{"formula": "C dangling bond with three Si neighbors and an added H atom near the polar 4H-SiC/SiO₂ interface in model 2", "case": "0.9 Å into the 4H-SiC from interface 2, the C face, (000-1), of 4H-SiC against SiO2", "xc": "r2SCAN meta-GGA", "remark": "one site in one model; a lower structure may be missing; the same calculation in HSE06 missed its lab check", "passivation reaction energy (negative if exothermic) exchanging atoms with H2 molecules (Fermi level at mid-gap of 4H-SiC) [eV]": -2.15}
{"formula": "dangling bond on a Ge atom back-bonded to three Ge atoms, with H added, near the interface between GeO₂ and Ge(001)", "case": "1.5 Å into the Ge from interface 2", "xc": "r2SCAN meta-GGA", "remark": "one site in one model; a lower structure may be missing; not checked against measurements", "passivation reaction energy (negative if exothermic) exchanging atoms with H2 molecules (Fermi level at mid-gap of Ge) [eV]": -0.47}
{"formula": "Si vacancy with added H near the interface of Si₃N₄ on Si(001)", "case": "3.8 Å into the Si from interface 1", "xc": "HSE06 hybrid DFT", "remark": "one site in one model; the defect moves or rebonds away from this site; includes a wider rearrangement of the stack; the carrier is trapped on other atoms nearby; the passivant doesn't stay bonded at the defect; not checked against measurements", "passivation reaction energy (negative if exothermic) exchanging atoms with H2 molecules (Fermi level at mid-gap of Si) [eV]": -0.31}
{"formula": "Cu on Si's site with added H near the interface of SiO2 on Si(001)", "case": "3.6 Å into the Si from interface 1", "xc": "HSE06 hybrid DFT", "remark": "one site in one model; not checked against measurements", "passivation reaction energy (negative if exothermic) exchanging atoms with H2 molecules (Fermi level at mid-gap of Si) [eV]": -0.35}
{"formula": "As vacancy with added H near the interface of Al₂O₃ on cation-terminated In₀.₅Ga₀.₅As(001)", "case": "2.0 Å into the In0.5Ga0.5As from interface 1, the upper cation-terminated (001) face of In0.5Ga0.5As against Al2O3", "xc": "HSE06 hybrid DFT", "remark": "one site in one model; includes a wider rearrangement of the stack; not checked against measurements", "passivation reaction energy (negative if exothermic) exchanging atoms with H2 molecules (Fermi level at mid-gap of In0.5Ga0.5As) [eV]": 0.19}
{"formula": "S on Si's site with added H near the interface of pseudomorphic Si0.75Ge0.25 on Si(001)", "case": "3.3 Å into the Si0.75Ge0.25 from interface 1", "xc": "HSE06 hybrid DFT", "remark": "one site in one model; not checked against measurements", "passivation reaction energy (negative if exothermic) exchanging atoms with H2 molecules (Fermi level at mid-gap of Si0.75Ge0.25) [eV]": -0.30}
{"formula": "near-interfacial V_O defect with one H atom added, a-Hf₀.₅Zr₀.₅O₂ on a-SiO₂", "case": "0.3 Å into the amorphous Hf0.5Zr0.5O2 from interface 1", "xc": "HISS", "remark": "one site in one model; a lower structure may be missing; the passivant doesn't stay bonded at the defect; includes a wider rearrangement of the stack; not checked against measurements", "passivation reaction energy (negative if exothermic) exchanging atoms with H2 molecules (Fermi level at mid-gap of amorphous Hf0.5Zr0.5O2) [eV]": -0.50}